1. USn (P4/mmm, No. 123): PBEsol softest optical mode frequency at q = 0 (negative if unstable) 87.85 cm⁻¹
2. Fe2Co7 (P-31m, No. 162): EAM (force field) softest optical mode frequency at q = 0 (negative if unstable) 103.6 cm⁻¹
3. Sn2N2Se (P63/mmc, No. 194): BEEF-vdW softest optical mode frequency at q = 0 (negative if unstable) -45.33 cm⁻¹
4. TaRu2Co (Pmm2): PBEsol softest optical mode frequency at q = 0 (negative if unstable) 108.2 cm⁻¹
5. Cu2GaInO4 (P-3m1): PBEsol softest optical mode frequency at q = 0 (negative if unstable) 41.26 cm⁻¹
6. CoCu3Al4 (Cmmm, No. 65): MACE-MPA-0 (machine-learned potential) softest optical mode frequency at q = 0 (negative if unstable) 88.51 cm⁻¹
7. Ni5AuAgIn5 (Cm, No. 8): SevenNet-l3i5 (machine-learned potential) softest optical mode frequency at q = 0 (negative if unstable) 33.55 cm⁻¹
8. C28H30O2S2 (P-1, No. 2), at 1.5 GPa: r²SCAN+D3(BJ) softest optical mode frequency at q = 0 (negative if unstable) 45.96 cm⁻¹
9. Pd3Cu7 (C2/m, No. 12): MEAM (force field) softest optical mode frequency at q = 0 (negative if unstable) 82.81 cm⁻¹
10. Nb2TiGeC4 (P3m1): MACE-MPA-0 (machine-learned potential) softest optical mode frequency at q = 0 (negative if unstable) 71.80 cm⁻¹
11. MgSn3N (Pm-3m): PET-OMat-S (machine-learned potential) softest optical mode frequency at q = 0 (negative if unstable) -214.4 cm⁻¹
12. PtRh4 (I4/m): vdW-DF3-opt2 softest optical mode frequency at q = 0 (negative if unstable) 152.9 cm⁻¹